| formula | symmetry | case | method | calculated band-gap energy [eV] |
|---|---|---|---|---|
| BeZn₃Te₄ | P-43m, No. 215 | - | OFR2 | 2.06 |
| Pt₃Sb | P6₃/mmc, No. 194 | on the lattice of Rh3Sb | hybrid DFT (HSE06) | 0.00 |
| Rb₂PdS₂ | Immm, No. 71 | - | CAM-B3LYP | 5.07 |
| AlNbO4 | Cmmm | +3% uniaxial strain along [100], other dimensions held | DFT (PBEsol) | 1.34 |